Bi substituting for Se in Ba2Ag2SeTeF2 in P4mm (1 in 4) was studied in LDA (remark: doubtful: it includes the strain energy of another functional's geometry), where its substitution energy E_sub equals 2.33 eV.
Within HSE, Hf substituting for Mo (site 4 of 5) in TiMo11 in C2/m (1 in 33) is found to have a substitution energy E_sub of 0.32 eV.
Sc on the Ti site (7-fold site) in tetragonal Se₄Ti₅ in I4/m, tetragonal (substituted fraction x = 1/15) was studied in PET-OMat-S (machine-learned potential), where its substitution energy E_sub equals -0.35 eV.
Fe substituting for Ge (site 3 of 3) in CaGeO3 wollastonite in P-1 (1 in 6) was studied in HSE, where its substitution energy E_sub equals 2.13 eV.